Calculated properties

formula	symmetry	case	measured	theory	remark	result
Ge2 Si8 W5	C2/m	-	-	WC	-	density of states within about 0.4 eV of the Fermi level 0.170 states/eV per atom
B2 GaCo	-	(1 1 0) facet, 4.1 Å slab	-	LDA (VWN)	doubtful: it includes the strain energy of another functional's geometry	surface energy 2.12 J/m2
bcc tantalum	-	-	a = 3.3 Å (bcc, bulk), density 16.6 g/cm³ (bulk)	PBEsol	-	lattice constant a 3.279 Å; density 17.04 g/cm³; mean distance to the nearest neighbour 2.840 Å; shortest distance between two atoms 2.840 Å
C1 N3 Ti8	Cmmm	-	-	PET-OMat-S (machine-learned potential)	-	volume 12.6 Å³/atom
carbon (C)	Fd-3m	-	band gap 5.3 eV (diamond, 0 K)	PBE0	-	theoretical widest gap near the Fermi level 6.071 eV; theoretical gap between filled and empty levels 6.071 eV
Ga2 Se1 Te1	P6_3mc	2D sheet, 1L nanosheet	-	PBE+D3(BJ)	doubtful	electron affinity 3.81 eV
molybdenum ditelluride (MoTe2)	-	selenium substituting for tellurium (Se_Te) in a sheet, 1-in-24 replacement	-	HSE06@PBE	-	theoretical widest gap near the Fermi level 1.710 eV; theoretical gap between filled and empty levels 1.710 eV
Ge4 N8 Si1 Sn1	R3m	-	-	PBE	-	electron effective mass 0.24 m_e
Al5 As1 Sb4	Cm	-	-	PBEsol	-	formation energy -0.16 eV/atom
TiSiC2	P3m1	N substituting for C (next to 1 Si and 3 Ti), under -1.5% of biaxial strain in the (0001) plane (on the ordered crystal's own axes), 1 in 16	-	revTPSS	doubtful: the moment doesn't fit the electron count, so bands are partly filled on this k-mesh	net spin moment of the cell 0.681 μB; largest spin moment on one atom 0.086 μB
Nb1 O7 Sc1 Y2	Cm	-	-	PBE	-	formation energy -3.32 eV/atom
Ni6 Pt1	C2/m	-	-	PET-OMat-S (machine-learned potential)	-	shear modulus (Hill average) 87.38 GPa; Young's modulus (Hill average) 229.6 GPa; Poisson's ratio (Hill average) 0.314; longitudinal speed of sound in a polycrystal 5.364 km/s; transverse speed of sound in a polycrystal 2.793 km/s; elastic Debye temperature 411.2 K
Re1 S1 Te1	P6_3mc	2D sheet, 1L nanosheet	-	MACE-MPA-0 (machine-learned potential)	doubtful: it includes the strain energy of another functional's geometry	formation energy 0.01 eV/atom
Mg1 Si2	R-3m	-	-	PBEsol	-	volume 19.0 Å³/atom
Ge1 Mg2 N4 Si1	Pc	-	-	PBEsol	-	theoretical widest gap near the Fermi level 3.342 eV; theoretical gap between filled and empty levels 3.342 eV
VPtNi	Pmmm	-	-	PBEsol	-	volume 12.7 Å³/atom